Calculated properties

orthorhombic Ag₂SiO₃ (#19); r2SCAN, static, by perturbation theory; maximum co-polarised NLO coefficient d in the static limit: 0.29 pm/V; static powder d_eff: 0.21 pm/V
LiSnP (R-3m); r2SCAN+rVV10; E_form: -0.41 eV atom⁻¹
sphalerite ZnTe; derived from AMSET without the carriers' screening of phonons (r2SCAN's bands fitted to HSE06's, with spin-orbit coupling), and from the phonons' Boltzmann equation (r2SCAN+rVV10); maximum p-type thermoelectric figure of merit at 600 K (κ_L scaled from 300 K): 0.099
antiperovskite Ti₃TlN; DFT-r2SCAN; mean atomic volume: 14.9 Å³/atom
monoclinic Cu₂HgGeSe₃S (#8); DFT-HSE06; calculated band gap: 0.68 eV
orthorhombic Ca₂Zn₂Si₃ (#63), (112) surface; DFT-r2SCAN; workfunction: 3.63 eV
Mg2Ga (P-62c); DFT-r2SCAN; 300 K resistivity of 8-nm-wide square nanowires from r2SCAN, corrected for spin-orbit interaction where applicable: 38.3 micro-ohm cm; electron Drude lifetime τ_D at room temperature from r2SCAN, with spin–orbit correction if any: 8.7 fs; phonon-limited resistivity at 77 K from the Ziman formula (r2SCAN, including any spin-orbit correction): 6.01 micro-ohm cm; ħω_p (r2SCAN, incl. any SOC correction): 4.22 eV; (1/ρ)(dρ/dT) of the phonon-limited resistivity at room temperature in r2SCAN with any SOC correction: 0.353 % per K; ρ_max/ρ_min over crystal directions: 1.26
cubic SrFe₄Sb₁₂ (#204), (111) surface; DFT-r2SCAN; surface energy: 0.87 J/m^2
orthorhombic MgAl₂SiN₄ (#31), carriers: holes; full matrix elements in PBEsol, on HSE06's bands; full-matrix-element hole mobility: 22 cm² V⁻¹ s⁻¹
orthorhombic CaGeO₃ perovskite, temperature: 300; Boltzmann equation in the hybrid HSE06; orientationally averaged κ_ph at room temperature from the BTE with HSE06 force constants: 8.86 W/m-K; HSE06-BTE phonon thermal conductivity at room temperature, minimised over all directions: 8.41 W/m-K; anisotropy factor κ_lat(max)/κ_lat(min) at room temperature from the BTE with the HSE06 hybrid functional: 1.12; mean phonon Γ/ω (HSE06, 300 K): 2.1 %; fractional contribution of the wave-like channel to κ_ph at room temperature (BTE, HSE06 force constants): 9.50 %
orthorhombic CaNiIn₄ (#63); DFT-r2SCAN; mass per unit volume: 6.90 g/cm3; formation energy ΔE_cp relative to the most competing phases: 14 meV/atom; E_coh per atom: 3.10 eV atom⁻¹; DOS at E_F: 0.33 per eV per atom
tetragonal ScHfSb (#129); r2SCAN+rVV10; mass per unit volume: 8.46 g/cm3; formation energy ΔE_cp relative to the most competing phases: 12 meV/atom; E_coh per atom: 5.34 eV atom⁻¹; DOS at E_F: 0.81 per eV per atom
2H-WS2 (P63/mmc); DFT-r2SCAN; high-frequency dielectric constant ε_∞ (r2SCAN): 10.66 [expt.: WS2 (3R, R3m): electronic permittivity 19 (in the basal plane, 298 K, derived from reflectance at 0.83 um)]
rhombohedral CaCN₂ (#166); DFT-r2SCAN; mass per unit volume: 2.30 g/cm3; formation energy ΔE_cp relative to the most competing phases: -453 meV/atom; E_coh per atom: 5.84 eV atom⁻¹ [expt.: density 2.29 g/cm³ (hexagonal, 298 K)]
rhombohedral NaTlO₂ (#166); DFT-r2SCAN; bulk modulus B: 89 GPa
orthorhombic ScSbTe (#62), (001) surface; DFT-r2SCAN; surface energy: 0.46 J/m^2